SCAN predicts that Sc2CSb in No. 194 has a calculated bandgap of 0.00 eV.